Simulation summary

Crystal, Symmetry, Case, Method, Remark, Result, measured
Sr2N2Cl, C2/c, -, HSE, doubtful: it includes the strain energy of another functional's geometry, enthalpy of formation -1.2 eV atom⁻¹, -
cubic TiMnRhCo, F-43m, "(110) slab, 6.3 Å thick film", AM05, -, magnetization M 1.0 μB per atom, -
monoclinic Sb2CrS6, C2/m, "two-dimensional structure, 2 layers thick", r²SCAN, -, work function Φ 5.6 eV, -
CuAu-ordered CuInS2, P-4m2, "Li-for-Cu substitution (Li_Cu), 1/8 substitution", SCAN0, -, theoretical widest gap in the density of states around EF 2.110 eV; theoretical E_gap (HOMO-LUMO) 2.110 eV, "undoped CuInS2 (chalcopyrite): band gap = 1.5 eV (direct, rounded value)"
MgY2Rh3, P-3m1, -, HSE, -, density of states within about 0.4 eV of the Fermi energy 0.257 states/eV per atom, -
ordered W0.5Mo0.5Pt2, -, "(110)-oriented film, about 8 Å thick, with titanium in place of the outermost molybdenum", GGA-PBEsol, -, average nearest-neighbor distance 2.664 Å; thickness excluding van der Waals radii 5.853 Å; minimum distance d_min from a substitution site to any atom in the rest of the slab 2.695 Å, -
Ti3Si5C8, Pm, "Ge substituting for C (site 3 of 8), 1 in 16", HSE, -, substitutional energy 3.8 eV, -
Zr5InPb3, P63/mcm, "Sn substituting for In, 1 in 4", SOGGA, -, substitutional energy -0.7 eV, -